Formula; Space group; System; Functional; Result
γ-F2Sn; -; -; DFT (r2SCAN); electron effective mass 0.67 electron masses
Pb2OS; P4/nmm; (001) surface; r2SCAN+rVV10; "semilocal ionisation energy 4.45 eV; semilocal electron affinity 2.90 eV"